Simulation summary

Within r2SCAN+rVV10 on r2SCAN geometries, one impact of a neutral 25 eV F atom on F-terminated Si(100)-(2×1) (one F per dimer atom) (incident along the surface normal, aim point 0.1 Å from the topmost Si, trajectory 0.59 Å from F (1.5 Å above the top) and 0.10 Å from a top Si, T = 0 K, at peak force on the projectile) (remark: not checked against measurements; one trajectory, not a mean) is found to have an E_pot relative to the resting slab plus the isolated projectile of 7.10 eV.
One impact of a neutral 25 eV Kr atom on amorphous SiO2 with 1.4 free OH per nm² (incident along the normal, on a line that passes 0.34 Å from O 0.6 Å below the top and 1.46 Å from Si 1.2 Å below the top, slab at 0 K, at the moment of the greatest force on the projectile) was studied in PBEsol on r2SCAN geometries (remark: not checked against measurements; one trajectory, not a mean; a learned potential made the glass), where its E_pot relative to the resting slab plus the isolated projectile equals 5.63 eV.
Within r²SCAN, one impact of a neutral 25 eV Ar atom on a-HfO2 with OH at 6.7 per 100 Å² (normal incidence, impact line 1.81 Å from a H atom 0.8 Å below the top and 1.95 Å from an O atom 1.2 Å below the top, slab at 0 K, at peak force on the projectile) (remark: not checked against measurements; one trajectory, not a mean; a learned potential made the glass) is found to have an E_pot relative to the resting slab plus the isolated projectile of 13.31 eV.
One impact of a neutral 35 eV Ar atom on initially bare Cu(111), after adding 9.1 Cl per nm² (incident along the normal, on a line that passes 0.84 Å from Cl 1.6 Å above the top and 0.17 Å from Cu 0.4 Å below the top, slab at 0 K, at the moment of the greatest force on the projectile) was studied in RPBE on r2SCAN geometries (remark: not checked against measurements; one trajectory, not a mean), where its E_pot relative to the resting slab plus the isolated projectile equals 13.39 eV.
One impact of a neutral 25 eV Cl atom on reconstructed, unterminated β-Si3N4(0001) slab (normal incidence, impact line 1.78 Å from a N atom 0.8 Å below the top and 0.46 Å from a Si atom 1.9 Å below the top, slab at 0 K, at peak force on the projectile) was studied in r2SCAN+rVV10 on r2SCAN geometries (remark: not checked against measurements; one trajectory, not a mean), where its E_pot relative to the resting slab plus the isolated projectile equals 13.53 eV.
One impact of a neutral 15 eV Ar atom on GaN (0001) bearing three Cl atoms for each four Ga atoms of the top layer (normal incidence, impact parameter 1.42 Å to Cl (1.8 Å above the top) and 0.16 Å to Ga (0.1 Å below the top), slab at 0 K, at the instant of peak force on the projectile) was studied in r²SCAN (remark: not checked against measurements; one trajectory, not a mean), where its E_pot relative to the resting slab plus the isolated projectile equals 4.94 eV.
Within r²SCAN, one impact of a neutral 25 eV Cl atom on bare TiN(100) slab (incident along the normal, aimed at a point 0.1 Å from the highest Ti atom, on a line that passes 0.10 Å from Ti 0.2 Å below the top and 0.10 Å from N 2.2 Å below the top, slab at 0 K, at the moment of the greatest force on the projectile) (remark: not checked against measurements; one trajectory, not a mean) is found to have an E_pot relative to the resting slab plus the isolated projectile of 16.46 eV.
Within r²SCAN, one impact of a neutral 5 eV H atom on isolated graphene monolayer (at normal incidence, lateral offsets 1.10 Å and 1.11 Å from two C atoms at the top, surface at 0 K, at F_max on the projectile) (remark: not checked against measurements; one trajectory, not a mean) is found to have an E_pot relative to the resting slab plus the isolated projectile of 3.40 eV.